According to r²SCAN+U, YbNi$_{2}$F$_{8}$ (space group C2) has a ΔH$_{f}$ of -2.72 eV atom⁻¹. At the r²SCAN level, Ag$_{5}$Sn (space group C2) shows a ΔH$_{f}$ of 0.01 eV atom⁻¹. According to r²SCAN, MgPtZn (space group P$\bar{6}$2m) has a ΔH$_{f}$ of -0.66 eV atom⁻¹. According to r²SCAN+rVV10, Tl$_{3}$NpSe$_{3}$ (space group P2$_{1}$/m) has a ΔH$_{f}$ of -0.95 eV atom⁻¹. According to r²SCAN, Sc$_{3}$PdPt$_{2}$In$_{3}$ (space group P$\bar{6}$2m) has a ΔH$_{f}$ of -0.98 eV atom⁻¹. At the r²SCAN+U level, Fe4Ti2O9 (space group P-1) shows a ΔH$_{f}$ of -2.28 eV atom⁻¹. According to r²SCAN, PuZn$_{2}$ (space group Fd$\bar{3}$m) has a ΔH$_{f}$ of -0.28 eV atom⁻¹. At the r²SCAN+U level, CsHg2Np3Cl12 (space group C2/m) shows a ΔH$_{f}$ of -1.87 eV atom⁻¹.